crystal & case & functional & remark & result \\
\hline
interstitial O in the GeO2/Ge(001) interface region & 5.2 Å into the amorphous GeO2 from interface 1, bonded to 1 Ge + 1 O at charge 0, bonded to 2 Ge at charge -2 & HSE06 & one site in one model; the defect moves or rebonds away from this site; its depth differs with its charge; this method missed its lab check & transition level above valence band of Ge (0/-2) 0.24 eV; transition level below conduction band of Ge (0/-2) 0.43 eV; transition level above valence band of amorphous GeO2 (0/-2) 3.64 eV; transition level below conduction band of amorphous GeO2 (0/-2) 1.55 eV \\
interstitial H near the interface of Al2O3 on Ge(001) & 0.9 Å into the amorphous Al2O3 from interface 1, the upper (001) face of Ge against Al2O3, bonded to 1 O at charge +1, bonded to 1 O at charge -1 & r2SCAN & one site in one model; includes a wider rearrangement of the stack; the H stays a proton, with its electrons on the stack's own atoms; the same calculation in HSE06 missed its lab check & transition level above valence band of Ge (+1/-1) 0.18 eV \\